First-principles data

According to DFT (LDA), Cu2ZnSnSe2Te2 [No. 42] has a density of states within about 0.4 eV of the Fermi energy of 0.194 states/eV per atom.

At the HISS level, a (001)-oriented surface of Cu7GaAl4 intermetallic [No. 2] (6.3-Å-thick slab) shows a calculated bandgap energy of 0.00 eV.

According to DFT-PBEsol, a thin (001)-oriented layer of Pd2Ni intermetallic (roughly 12 Å in thickness, a {110} face of the cubic parent, outermost palladium substituted with copper) has a work function of 4.62 eV.

According to DFT (r2SCAN), a (101)-oriented surface of Fe3Co2 intermetallic [No. 123] (11.0-Å-thick slab) has a magnetic moment of 2.48 Bohr magnetons per atom.